First-principles data

HSE06-D3(BJ)//r2SCAN+rVV10 gives the reaction Al* + WCl6(g) → [1 W in Al's place, with 3 Cl adsorbed]* + AlCl3(g) at a top Al atom (originally bonded to 3 O) on bare a-Al$_{2}$O$_{3}$ (1.11 nm² supercell) (remark: not checked against measurements; one patch of a glass that a learned potential made) a conversion energy ΔE$_{conv}$ of -2.93 eV.
ωB97M-V//r2SCAN+rVV10 predicts that the reaction Zn* + Al(CH3)3(g) → [1 Al in Zn's place, with 1 CH3 adsorbed]* + Zn(CH3)2(g) at a top Zn atom (originally bonded to 3 O) on ZnO(10$\bar{1}$0) (wurtzite, P6_3mc, bare surface) (1.34 nm² supercell) (remark: not checked against measurements) has a conversion energy ΔE$_{conv}$ of -2.82 eV.
r2SCAN+rVV10 gives the reaction Hf* + 2 Al(CH3)3(g) → [2 Al in Hf's place, with 2 CH3 adsorbed]* + Hf(CH3)4(g) at a top Hf atom (originally bonded to 5 O) on bare a-HfO$_{2}$ (1.19 nm² supercell) (remark: not checked against measurements; one patch of a glass that a learned potential made; the new atom lies far from the old one's site) a conversion energy ΔE$_{conv}$ of -1.19 eV.